| compound | case | functional | remark | quadrupole coupling C_Q of ⁶⁷Zn [MHz] |
|---|---|---|---|---|
| a-InGaZnO₄ at a low density of 5.53 g/cm³ | Zn atom (bonded to 3 O and 1 H; to 4 O without the defect; 1.78 Å from the defect) at an O vacancy holding two H (charge 0; as two H on metals; the missing O was bonded to 2 In, 1 Ga and 1 Zn; nearest metals Ga at 1.7 Å, Zn at 2.1 Å, In at 2.5 Å, In at 2.8 Å and Ga at 2.9 Å) | LAK on r2SCAN geometries | such values missed their lab check; a learned potential made the glass; the sign means little, as η is near 1 | 24.8 |
| amorphous In-Ga-Zn-O (In:Ga:Zn = 5:1:6) | Zn atom (bonded to 4 O; 3.73 Å from the defect) at an O vacancy holding two H (charge 0; as two H on metals; the missing O was bonded to 3 In; nearest metals In at 2.0 Å, In at 2.4 Å, In at 2.5 Å, In at 2.6 Å and In at 3.1 Å) | LAK on r2SCAN geometries | such values missed their lab check; a learned potential made the glass; includes a lasting rearrangement of the glass | 16.3 |
| amorphous In-Zn-O with In:Zn = 1:1 | Zn atom (bonded to 4 O; 3.72 Å from the defect) at interstitial H (charge -1; as a hydroxyl; nearest metals In at 2.7 Å, In at 2.7 Å, In at 2.9 Å, In at 3.1 Å and Zn at 3.1 Å) | HSE06 on r2SCAN geometries | such values missed their lab check; a learned potential made the glass; it may ionize in a larger cell; metals trap two of the electrons, and in HSE06 such forms are almost never as stable as charge +1; includes a lasting rearrangement of the glass | 19.5 |
| amorphous In-Zn-O with In:Zn = 1:3 | Zn atom (bonded to 5 O; 1.97 Å from the defect) at an O vacancy holding one H (charge +1; as H on metal; the missing O was bonded to 1 In and 3 Zn; nearest metals In at 1.9 Å, Zn at 2.0 Å, Zn at 2.0 Å, Zn at 2.3 Å and Zn at 3.4 Å) | LAK on r2SCAN geometries | such values missed their lab check; a learned potential made the glass; includes a lasting rearrangement of the glass | 16.5 |
| amorphous In-Ga-Zn-O (In:Ga:Zn = 1:3:2) | Zn atom (bonded to 4 O at 1.92 to 2.18 Å), defect-free, melt-quenched sample 4 | r2SCAN with semicore states | such values missed their lab check; a learned potential made the glass | 35.5 |
| amorphous In-Ga-Zn-O (In:Ga:Zn = 1:1:4) | Zn atom (bonded to 4 O at 1.88 to 2.08 Å) (the 2nd highest in coupling of 3 such), defect-free, melt-quenched sample 2 | r2SCAN with semicore states | such values missed their lab check; a learned potential made the glass | -21.9 |
| amorphous In-Ga-Zn-O (In:Ga:Zn = 3:1:2) | Zn atom (bonded to 4 O; 3.63 Å from the defect) at an O vacancy holding two H (charge +2; as one H on metal and a hydroxyl; the missing O was bonded to 2 In and 1 Ga; nearest metals In at 2.1 Å, In at 2.4 Å, Ga at 2.4 Å, Ga at 3.2 Å and Zn at 3.5 Å) | HSE06 on r2SCAN geometries | such values missed their lab check; a learned potential made the glass | 25.0 |
| amorphous In-Ga-Zn oxide (In:Ga:Zn = 1:3:6) | Zn atom (bonded to 4 O; 3.43 Å from the defect) at an O vacancy holding one H (charge +1; as H on metal; the missing O was bonded to 1 Ga and 3 Zn; nearest metals Zn at 1.8 Å, Zn at 1.9 Å, Zn at 2.3 Å, Ga at 2.8 Å and Zn at 3.3 Å) | LAK on r2SCAN geometries | such values missed their lab check; a learned potential made the glass | 49.0 |